First-principles data

- Rb2OsO2F4 (C2/m), (20-1) surface: r²SCAN+rVV10 surface energy per unit area 0.32 J/m^2
- β-MoB (Cmcm), (150) surface: r²SCAN+rVV10 surface energy per unit area 3.39 J/m^2
- yttrium gallium garnet (Ga$_{5}$Y$_{3}$O$_{12}$), (110) slab: r²SCAN surface energy per unit area 2.07 J/m^2
- Ga$_{2}$Au$_{3}$Rb (Pnma, no. 62), (111) slab: r²SCAN surface energy per unit area 0.62 J/m^2
- Ta$_{2}$Hf (P6$_{3}$/mmc, no. 194), (21$\bar{3}$0) slab: r²SCAN surface energy per unit area 2.30 J/m^2
- ZnLa$_{2}$Sb$_{4}$ (P$\bar{4}$m2, no. 115), (101) slab: r²SCAN surface energy per unit area 0.74 J/m^2
- t-HfO$_{2}$, (103) slab: r²SCAN surface energy per unit area 1.35 J/m^2
- SnZrSe$_{4}$ (Imm2, no. 44), (013) slab: r²SCAN surface energy per unit area 0.16 J/m^2